First-principles data

Q: What does r²SCAN+rVV10 give for a free-standing (111) film of 5 cation layers cut from monoclinic (P21/c) Hf0.5Zr0.5O2 (Hf and Zr in alternate planes, with 4 × (O replaced by 2 F) on each face per 49 Å² cell) (remark: not checked against measurements)?
A: The surface excess stress parallel to the cell edge of length 7.29 Å (positive values indicate tension) is -0.63 N/m, the surface stress ⊥ 7.29 Å cell edge (+ tensile, − compressive) is 1.07 N/m and the absolute in-plane shear surface stress parallel to the 7.29 Å cell edge is 0.97 N/m.